DFT results

We ran r2SCAN+rVV10 on SrPd2Bi3 [C2/m] and found that its reflectivity (450 nm) is 52 %, its reflectivity (550 nm) is 60 %, its reflectivity (633 nm) is 61 % and its reflectivity (650 nm) is 62 %. We ran r²SCAN on tetragonal ZnZrY2 [P4/mmm, no. 123] and found that its plasma energy ħω_p is 2.37 eV, its root-mean-square Fermi velocity is 2.82 ×10⁵ m/s, its ρ_0λ product is 26.6 ×10⁻¹⁶ Ω m², its ω_p,min is 1.94 eV, its largest principal value of ω_p is 2.55 eV and its ρλ product along the best axis is 22.8 ×10⁻¹⁶ Ω m².